Computed values

1. GeSi13 (Cm), P on the Si site (site 7 of 7), 1-in-65 replacement: r²SCAN lattice constant a 6.675 Å, lattice constant b 27.01 Å, lattice constant c 3.849 Å, mean distance from the doped site to its 4 nearest neighbours 2.365 Å, change in volume per atom -0.352 %
2. Ta3B2 (P4/mbm), Ca on the Ta site (12-fold site), 1-in-18 replacement: r²SCAN lattice constant a 6.210 Å, lattice constant c 3.302 Å, mean distance from the doped site to its 12 nearest neighbours 2.770 Å, change in volume per atom 1.376 %
3. Ga5As3Se3 (Pmm2), Hg on the Ga site (next to 3 As and 1 Se), 1-in-30 replacement: r²SCAN lattice constant a 3.941 Å, lattice constant b 11.87 Å, lattice constant c 5.689 Å, mean distance from the doped site to its 4 nearest neighbours 2.595 Å, change in volume per atom 0.550 %
4. NbRu2Cu (P4/mmm): r²SCAN lattice constant a 3.935 Å, lattice constant c 3.615 Å
5. ferroelectric LiTaO3 (R3c), Co substituting for Ta, 1 in 8: r²SCAN lattice constant a 5.116 Å, lattice constant c 13.73 Å, mean distance from the doped site to its 6 nearest neighbours 1.934 Å, change in volume per atom -1.307 %
6. MnFe3Co4Ni8 (Pmm2), Cu substituting for Ni (site 1 of 8), 12.5% Cu: GGA-PBEsol lattice constant a 3.472 Å, lattice constant b 3.543 Å, lattice constant c 13.94 Å, mean distance from the doped site to its 12 nearest neighbours 2.499 Å, change in volume per atom 0.664 %
7. CaZrSi2O7 (C2), Ge substituting for Si, 1 in 6: r²SCAN lattice constant a 6.904 Å, lattice constant b 8.706 Å, lattice constant c 4.722 Å, mean distance from the doped site to its 4 nearest neighbours 1.750 Å, change in volume per atom 1.414 %
8. NiRh2S4 (I4_1/amd), P on the S site, 1-in-16 replacement: r²SCAN lattice constant a 6.827 Å, lattice constant c 9.663 Å, mean distance from the doped site to its 4 nearest neighbours 2.268 Å, change in volume per atom -0.277 %
9. ordered BaTa0.5Nb0.5O3 (Fm-3m): r²SCAN lattice constant a 8.197 Å
10. Nb5Se4 (I4/m), Al on the Nb site (7-fold site), 1-in-15 replacement: r²SCAN lattice constant a 9.903 Å, lattice constant c 3.497 Å, mean distance from the doped site to its 7 nearest neighbours 2.659 Å, change in volume per atom 0.589 %
11. ZnFePO5 (P-1): r²SCAN lattice constant a 5.449 Å, lattice constant b 5.450 Å, lattice constant c 7.003 Å
12. Pb3SnS4 (Amm2): r²SCAN+rVV10 lattice constant a 8.416 Å, lattice constant b 4.116 Å, lattice constant c 11.71 Å
13. Ta2O5 (Cmmm), Gd substituting for Ta, 1 in 12: GGA-PBEsol lattice constant a 3.871 Å, lattice constant b 13.16 Å, lattice constant c 3.895 Å, mean distance from the doped site to its 6 nearest neighbours 2.215 Å, change in volume per atom 2.907 %
14. MgSn4Se5 (C2/m), I on the Se site (site 2 of 3), 1-in-15 replacement: r²SCAN lattice constant a 7.247 Å, lattice constant b 4.170 Å
15. AgCuAl2 (P3m1), Zn on the Al site (next to 3 Ag and 9 Al), 1-in-18 replacement: r²SCAN lattice constant a 2.848 Å, lattice constant c 8.567 Å, mean distance from the doped site to its 12 nearest neighbours 2.806 Å, change in volume per atom -0.289 %
16. Ca2Ag (I4/mcm): r²SCAN lattice constant a 7.480 Å, lattice constant c 6.664 Å
17. Y2RuFeSi2 (P-4m2), Pb substituting for Si, 1 in 8: r²SCAN lattice constant a 4.168 Å, lattice constant c 6.565 Å, mean distance from the doped site to its 4 nearest neighbours 2.686 Å, change in volume per atom 3.219 %
18. Fe6Ga2N (P4/mmm), S on the N site, 1-in-4 replacement: r²SCAN lattice constant a 3.862 Å, lattice constant c 7.307 Å, mean distance from the doped site to its 6 nearest neighbours 2.111 Å, change in volume per atom 3.743 %
19. Y2MnNi3Ga4 (P-4m2): r²SCAN lattice constant a 4.013 Å, lattice constant c 10.27 Å
20. Ca3PtNi8 (R-3m), Ba substituting for Ca (20-fold site), 1 in 9: r²SCAN lattice constant a 5.010 Å, lattice constant c 24.64 Å, mean distance from the doped site to its 20 nearest neighbours 3.154 Å, change in volume per atom 1.612 %
21. Ti2TaCu6 (P6/mmm), Li on the Cu site, doped with 8.33% lithium: r²SCAN lattice constant a 7.339 Å, lattice constant c 2.554 Å, mean distance from the doped site to its 11 nearest neighbours 2.652 Å, change in volume per atom 0.473 %
22. Ti2MoSi2 (P4/mbm): r²SCAN lattice constant a 6.513 Å, lattice constant c 3.477 Å
23. AgHg2TlS4 (I-42m), Cd on the Hg site, 1-in-8 replacement: r²SCAN lattice constant a 5.937 Å, lattice constant c 11.73 Å, mean distance from the doped site to its 4 nearest neighbours 2.550 Å, change in volume per atom -0.116 %
24. ordered Ga0.75Al0.25P0.25As0.75 (P3m1): r²SCAN lattice constant a 3.960 Å, lattice constant c 13.05 Å